DFT results

With ωB97M-V//ωB97X-D3(BJ), we obtain for the gas-phase ion-pair formation e⁻ + SiMe3(dmp) → SiMe3⁻ + dmp⁺ (rearranged) + e⁻ (dmp: 3-dimethylaminopropyl) (remark: not checked against measurements) a reaction threshold energy from thermochemistry at 0 K of 7.91 eV.

Calculations on the gas-phase dissociative electron attachment e⁻ + Ta(NEt)Br3 → Ta(NEt)Br2 + Br⁻ with B2GP-PLYP-D3(BJ)//ωB97X-D3(BJ) (remark: not checked against measurements) yield a reaction threshold energy from thermochemistry at 0 K of 1.17 eV.

With PBE0-D3(BJ)//ωB97X-D3(BJ), we obtain for the gas-phase DEA reaction ReBr₄ + e⁻ → ReBr₃ + Br⁻ (remark: not checked against measurements) a reaction threshold energy from thermochemistry at 0 K of -0.51 eV.

Calculations on the gas-phase DEA channel PH(OH) + e⁻ → PH + OH⁻ with PBE0-D3(BJ)//ωB97X-D3(BJ) (remark: not checked against measurements) yield a reaction threshold energy from thermochemistry at 0 K of 2.16 eV.

With PBE0-D3(BJ)//ωB97X-D3(BJ), we obtain for the gas-phase dissociative ionization e⁻ + BMe(PH3) → B(PH3)⁺ + CH3 + 2 e⁻ (remark: not checked against measurements; a ground state's spin is unsure) a reaction threshold energy from thermochemistry at 0 K of 10.91 eV.

With PBE0-D3(BJ)//ωB97X-D3(BJ), we obtain for the gas-phase ion-pair formation e⁻ + SiMe3(Me-amd) → SiMe2(Me-amd)⁺ + CH3⁻ + e⁻ (Me-amd: N,N'-dimethylacetamidinato) (remark: not checked against measurements) a reaction threshold energy from thermochemistry at 0 K of 7.53 eV.

Calculations on the Ni(PF₃)⁻ + CO⁺ ion-pair channel of gas-phase Ni(CO)(PF₃) under electron impact with PBE0-D3(BJ)//ωB97X-D3(BJ) (remark: not checked against measurements) yield a reaction threshold energy from thermochemistry at 0 K of 15.09 eV.

Calculations on the gas-phase dissociative ionization e⁻ + Pt(PMe3) → Pt + PMe3⁺ + 2 e⁻ with B2GP-PLYP-D3(BJ)//ωB97X-D3(BJ) (remark: not checked against measurements; includes a large, rough spin-orbit shift; a ground state's spin is unsure) yield a reaction threshold energy from thermochemistry at 0 K of 11.17 eV.